DFT results

SiO2 on Si0.75Ge0.25(001) strained to Si, Si dangling bond (backed by two Si and one Ge, a centre of the Pb family) near the interface, 0.9 Å into the Si0.75Ge0.25 from interface 1, total charge 0, reaction: Si-H + HF → Si-F + H2 by HSE06 (remark: one path at one site in one model; not checked against measurements) -> ETS − EIS 1.61 eV
Si dangling bond (backed by two Si and one O) near the interface of SiO2 on Si(001) (model 3), 0.7 Å into the Si from interface 2, total charge 0, reaction: Si• + H2 → Si-H + H by r²SCAN+rVV10 (remark: one path at one site in one model; the released atom ends up bonded, not free; the same calculation in HSE06 missed its lab check) -> ETS − EIS 0.43 eV, activation energy for the reverse reaction, Ea,r 0.48 eV, reaction energy -0.05 eV
C₃≡Si• centre near the nitrided SiO2/4H-SiC interfaces on the polar faces, 0.7 Å into the 4H-SiC from interface 1, the Si face, (0001), of 4H-SiC against nitrided SiO2, total charge 0, reaction: Si-H → bare Si + H on a nearby anion by HSE06 (remark: one path at one site in one model; this method missed its lab check) -> ETS − EIS 3.70 eV, activation energy for the reverse reaction, Ea,r 0.21 eV, reaction energy 3.49 eV
O vacancy near the interface of La-doped HfO2/SiO2 on Si(001), 4.8 Å into the amorphous HfO2 from interface 2, the first interface of SiO2 with HfO2, total charge +1, reaction: H in the O vacancy → the vacancy + H on a nearby anion by HSE06 (remark: one path at one site in one model; not checked against measurements) -> ETS − EIS 2.81 eV